Calculated properties

r²SCAN+rVV10 predicts that a single Mo adatom at a close-packed step of Pt(100) (remark: this method missed its lab check on metal adatoms; the program warned about an electronic state; functionals disagree on its spin; one such structure, met by chance) has an E_ads relative to the isolated atom, incorporated or surface-restructured configuration of -6.719 eV.
r²SCAN+rVV10 gives an isolated Cu adatom at the A-type step (square microfacet) of Zn(0001) (remark: this method missed its lab check on metal adatoms; one such structure, met by chance) an E_ads relative to the isolated atom, incorporated or surface-restructured configuration of -3.703 eV.